We ran HSE12s on the (010) surface of Fe3B (Pnma) (6.5 Å film) (remark: doubtful) and found that its work function Φ is 3.57 eV.
We ran DFT-PBEsol on a (110) film of RuPdGa2 (about 9 Å thick, with Sn for the outermost Ga) and found that its work function Φ is 4.34 eV.
We ran DFT (r2SCAN) on the (010) surface of Ti5NbIr6 (Immm) (10.5 Å film) and found that its work function Φ is 4.39 eV.
When the (100) surface of MgLaCu2Al (I-4m2) (8.3 Å film) is calculated with TM, the work function Φ is 3.46 eV.
We ran DFT-PBEsol on the (001) surface of PuPt (Cmcm) (4.2 Å film) and found that its work function Φ is 3.39 eV.
We ran hybrid DFT (HSE06) on the (110) face of Rh3PtAl4 (P4/mmm, no. 123) (8.3-Å-thick slab) and found that its work function Φ is 4.85 eV.
When a thin film exposing the (010) face of FeCo5 (thickness ≈ 10 Å, Pt substituted for the outermost Co) is calculated with DFT-PBEsol, the work function Φ is 5.37 eV.
When the (001) face of Sr8Ca (I4/mmm, no. 139) (8.8-Å-thick slab) is calculated with DFT (r2SCAN), the work function Φ is 2.55 eV.